Simulation summary

InLaSe$_{3}$ in P2$_{1}$/m, no. 11 by PET-OMAD-S (machine-learned potential) => lowest optical phonon frequency at Γ (imaginary shown as negative) 34.99 1/cm
Sc$_{2}$La$_{4}$O$_{9}$ in P$\bar{3}$m1, no. 164, same cell size and shape as La$_{4}$Y$_{2}$O$_{9}$ by HSE06+BSE => n(589 nm) with excitonic effects 2.200
MoAs in Cmcm by HSE12 => N(E) within ~0.2 eV of E$_{F}$ 0.695 states/eV per atom, mean Fermi velocity ⟨v$_{F}$⟩ 4.930 10⁵ m/s
Mg5SSe4 in Immm, at 4 GPa by PET-OMAD-S (machine-learned potential) => average volume per atom 18.6 Å³ per atom
GaYSc$_{6}$O$_{12}$ in R$\bar{3}$, no. 148 by HSE06 => computed smallest direct gap 6.240 eV
Pb$_{2}$Sn$_{2}$SSe$_{2}$Te in Pmm2, no. 25 by TASK => hole eff. mass (directional harmonic avg.) 0.106 m_e
L12 CuPt$_{3}$ in Pm$\bar{3}$m, no. 221 by HSE06 (remark: doubtful: it includes the strain energy of another functional's geometry) => formation energy per atom -0.17 eV atom⁻¹
Ba$_{4}$Se$_{3}$Te in I4/mmm, no. 139 by r²SCAN (remark: without LO-TO splitting) => maximum zone-center phonon frequency (no LO-TO splitting) 130 1/cm